Computed values

Task: estimate the ωB97M-V with measured sublimation enthalpies result for the reaction Rh(hfac)(CO)2(g) + 8/7 (CH3)3CNH2(g) → Rh(s) + 45/14 C2H2(g) + 8/7 HCN(g) + 4 CO(g) + 6 HF(g) (hfac: hexafluoroacetylacetonate) (remark: this method missed its lab check).
Answer: change in enthalpy on reaction, ΔH, at 298 K 9.00 eV